{"compound": "CsLaHg2Cd2", "space_group": "P63/mmc", "method": "r2SCAN meta-GGA", "theoretical energy gap [eV]": 0.00}